DFT results

crystal, symmetry, system, functional, remark, result
α-quartz SiO2(0001) terminated by geminal silanols at 9.7 per nm², -, "reaction O-H* + SiH3(NiPr2) → O-SiH3* + HNiPr2 (first ligand exchange), 1.44 nm² cell", r²SCAN+rVV10, this method missed its lab check on barriers; the saddle covers only part of the step, activation energy from the adsorbed state 0.17 eV; TS energy vs. separated reactants -0.52 eV; reverse barrier from the adsorbed products 0.45 eV; effective energy barrier including the desorption step (largest climb from any state to any later state) 0.37 eV
W, "Im-3m, No. 229", "ordered substitutional alloy with Zn occupying 1/16 of the W sites, neutral W15Zn cell of symmetry Pm-3m", r²SCAN, good to about 1 Å³, ΔV per Zn atom vs. the undoped host -1.6 Å³